DFT results

Compound; Space group; Method; Electronic density of states near the Fermi level (within about 0.2 eV) [states/eV per atom]; Fermi-surface average of vF [10⁵ m/s]
YNbPd; I4mm; LDA; 0.901; 2.589